compound	case	method	remark	ligand uptake energy (negative = exothermic) [eV]
bare NiO(100)	reaction Ni* + Hhfac(g) → Ni(hfac)* + H* (on O) at a top Ni atom (originally bonded to 5 O), 1.38 nm² cell	HSE06-D3(BJ)//r2SCAN+rVV10	not checked against measurements	-1.66
CuCl2(001) facet	reaction Cu* + Cl* + HCOOH(g) → Cu(HCOO)* + HCl(g) at a top Cu atom (originally bonded to 4 Cl), A = 1.67 nm² per surface cell	HSE06-D3(BJ)//r2SCAN+rVV10	not checked against measurements; a lower magnetic state may exist	0.74
α-AlF3 (11-20) surface	reaction Al* + PMe3(g) → Al(PMe3)* at a top Al atom (originally bonded to 5 F), A = 1.39 nm² per surface cell	HSE06-D3(BJ)//r2SCAN+rVV10	not checked against measurements	-1.79
clean α-Fe2O3(01-12)	reaction Fe* + HCOOH(g) → Fe(HCOO)* + H* (on O) at a top Fe atom (originally bonded to 5 O), A = 1.35 nm² per surface cell	RPBE//r2SCAN+rVV10	not checked against measurements	-0.91
GaN(0001), with three F for every four top Ga atoms	reaction GaCl* + F* + HCl(g) → GaCl2* + HF(g) at a top Ga atom (originally bonded to 3 N and 3 F), A = 1.40 nm² per surface cell	HSE06-D3(BJ)//r2SCAN+rVV10	not checked against measurements; the polar slab has an unscreened field	-0.55
Co(0001) with an adatom	reaction CoCl2* + CO(g) → CoCl2(CO)* at the added Co atom (originally bonded to 3 Co), 1.31 nm² cell	r2SCAN+rVV10	not checked against measurements; a state may be metastable	-1.70
F-terminated α-Al2O3(0001) (15.3 F/nm²)	reaction Al* + F* + H2(g) → AlH* + HF(g) at a top Al atom (originally bonded to 3 O and 3 F), A = 1.37 nm² per surface cell	rev-vdW-DF2//r2SCAN+rVV10	not checked against measurements	1.99
(100) face of β-ZrF4	reaction ZrI3* + F* + HI(g) → ZrI4* + HF(g) at a top Zr atom (originally bonded to 6 F), A = 1.54 nm² per surface cell	r2SCAN+rVV10	not checked against measurements	1.11
MgCl2(10-14) facet	reaction Mg(NH3)* + NH3(g) → Mg(NH3)2* at a top Mg atom (originally bonded to 5 Cl), A = 1.56 nm² per surface cell	RPBE//r2SCAN+rVV10	not checked against measurements; a state may be metastable	-0.26
CoCl2(10-14) plus one CoCl2 unit	reaction Co(py)* + pyridine(g) → Co(py)2* (py = pyridine) at the added Co atom (originally bonded to 4 Cl), A = 1.49 nm² per surface cell	ωB97M-V//r2SCAN+rVV10	not checked against measurements	-0.84
fluorinated β-Ga2O3(010), with 11.6 F per nm²	reaction Ga(hfac)2* + F* + Hhfac(g) → Ga(hfac)3* + HF(g) at a top Ga atom (originally bonded to 3 F and 2 O), 1.37 nm² cell	RPBE//r2SCAN+rVV10	not checked against measurements; a state may be metastable; crowded by its periodic images; the surface is metastable, as it has a lower form	1.54
chlorinated monoclinic HfO2(-111), with 9.2 Cl per nm²	reaction HfBr* + Cl* + HBr(g) → HfBr2* + HCl(g) at a top Hf atom (originally bonded to 4 O and 3 Cl), 1.31 nm² cell	RPBE//r2SCAN+rVV10	not checked against measurements; includes the strain of a crowded layer; may include a rearrangement of the surface	0.08
ZnCl2(100) (δ polymorph)	reaction Zn* + Cl* + C2H6(g) → Zn(C2H5)* + HCl(g) at a top Zn atom (originally bonded to 4 Cl), A = 1.82 nm² per surface cell	RPBE//r2SCAN+rVV10	not checked against measurements	2.27
YF3(010) facet	reaction YCl* + F* + SiCl4(g) → YCl2* + SiFCl3(g) at a top Y atom (originally bonded to 8 F), A = 1.66 nm² per surface cell	r2SCAN+rVV10	not checked against measurements	-0.43
MnO(100) at zero adsorbate coverage	reaction Mn* + Hacac(g) → Mn(acac)* + H* (on O) at a top Mn atom (originally bonded to 5 O), A = 1.35 nm² per surface cell	r2SCAN+rVV10	not checked against measurements	-1.52
(-111) face of β-ZrF4	reaction Zr(CH3)2* + F* + Al(CH3)3(g) → Zr(CH3)3* + AlF(CH3)2(g) at a top Zr atom (originally bonded to 6 F), A = 1.80 nm² per surface cell	HSE06-D3(BJ)//r2SCAN+rVV10	not checked against measurements	0.60
glassy AlOF	reaction Al* + F* + SiCl4(g) → AlCl* + SiFCl3(g) at a top Al atom (originally bonded to 4 F and 2 O), with surface reconstruction, 1.39 nm² surface cell	RPBE//r2SCAN+rVV10	not checked against measurements; one site of one small amorphous model	-0.03
MnCl2(10-14) facet	reaction Mn* + PMe3(g) → Mn(PMe3)* at a top Mn atom (originally bonded to 5 Cl), A = 1.58 nm² per surface cell	ωB97M-V//r2SCAN+rVV10	not checked against measurements	-1.24
clean rutile SnO2(110) surface	reaction Sn* + CH3COOH(g) → Sn(CH3COO)* + H* (on O) at a top Sn atom (originally bonded to 5 O), A = 1.29 nm² per surface cell	RPBE//r2SCAN+rVV10	not checked against measurements; sensitive to the slab's thickness	-1.68
fluorinated monoclinic ZrO2(-111), with 18.0 F per nm²	reaction Zr* + F* + HBr(g) → ZrBr* + HF(g) at a top Zr atom (originally bonded to already come out onto the surface, 6.4 Å from its site, and has 6 F), in a rebuilt form of the surface, 1.33 nm² cell	rev-vdW-DF2//r2SCAN+rVV10	not checked against measurements; a state may be metastable; the surface has many rebuilt forms, and lower ones may exist; the surface is metastable, as it has a lower form	0.26
fluorinated m-ZrO2(-111) with 18.0 F/nm²	reaction Zr(C2H5)3* + F* + Zn(C2H5)2(g) → Zr(C2H5)4* + ZnF(C2H5)(g) at a top Zr atom (originally bonded to already come out onto the surface, 6.4 Å from its site, and has 6 F), with surface reconstruction, 1.33 nm² surface cell	r2SCAN+rVV10	not checked against measurements; includes a rearrangement of the surface; the surface has many rebuilt forms, and lower ones may exist; the surface is metastable, as it has a lower form	1.62
NiCl2(10-14) facet	reaction Ni* + TMEDA(g) → Ni(TMEDA)* (TMEDA = tetramethylethylenediamine) at a top Ni atom (originally bonded to 5 Cl), A = 1.44 nm² per surface cell	RPBE//r2SCAN+rVV10	not checked against measurements	-0.04
LaF3(0001) facet	reaction LaBr2* + F* + SiBr4(g) → LaBr3* + SiFBr3(g) at a top La atom (originally bonded to 9 F), A = 1.33 nm² per surface cell	RPBE//r2SCAN+rVV10	not checked against measurements	-0.30
GaF3(01-12) at its sixfold site	reaction Ga(CH3)2* + F* + CH4(g) → Ga(CH3)3* + HF(g) at a top Ga atom (originally bonded to 6 F), 2.01 nm² cell	ωB97M-V//r2SCAN+rVV10	not checked against measurements; a state may be metastable	1.75
HfF4(100) with one added HfF4 unit	reaction HfBr2* + F* + HBr(g) → HfBr3* + HF(g) at the added Hf atom (originally bonded to 6 F), 1.52 nm² cell	r2SCAN+rVV10	not checked against measurements	0.30
bixbyite-structure In2O3(111) fluorinated to 3.4 F per nm²	reaction In* + NH3(g) → In(NH3)* at a top In atom (originally bonded to 3 O and 3 F), A = 1.78 nm² per surface cell	RPBE//r2SCAN+rVV10	not checked against measurements; a state may be metastable	-0.19
CaF2(111) facet	reaction Ca* + F* + HBr(g) → CaBr* + HF(g) at a top Ca atom (originally bonded to 7 F), A = 1.52 nm² per surface cell	r2SCAN+rVV10	not checked against measurements	-0.27
ScF3(100) at its fivefold site	reaction Sc* + F* + Si(CH3)3(OCH3)(g) → Sc(OCH3)* + SiF(CH3)3(g) at a top Sc atom (originally bonded to 5 F), 1.62 nm² cell	r2SCAN+rVV10	not checked against measurements	-0.23
fluorinated wurtzite ZnO(10-10) with 11.9 F/nm²	reaction Zn* + F* + Al(CH3)3(g) → Zn(CH3)* + AlF(CH3)2(g) at a top Zn atom (originally bonded to 4 F and 1 O), A = 1.34 nm² per surface cell	r2SCAN+rVV10	not checked against measurements; the surface is metastable, as it has a lower form	-0.71
SnF4(001) facet	reaction Sn* + PMe3(g) → Sn(PMe3)* at a top Sn atom (originally bonded to 6 F), A = 1.65 nm² per surface cell	HSE06-D3(BJ)//r2SCAN+rVV10	not checked against measurements; a state may be metastable	-2.40
fluorinated anatase TiO2(101), with 10.3 F per nm²	reaction Ti(hfac)2* + F* + Hhfac(g) → Ti(hfac)3* + HF(g) at a top Ti atom (originally bonded to 4 O and 2 F), A = 1.16 nm² per surface cell	rev-vdW-DF2//r2SCAN+rVV10	not checked against measurements; a state may be metastable; crowded by its periodic images; the last uptake includes an O atom's return to its site	0.48
bare bixbyite Y2O3(111) surface	reaction Y* + Hhfac(g) → Y(hfac)* + H* (on O) at a top Y atom (originally bonded to 5 O), A = 1.94 nm² per surface cell	RPBE//r2SCAN+rVV10	not checked against measurements; a state may be metastable	-1.63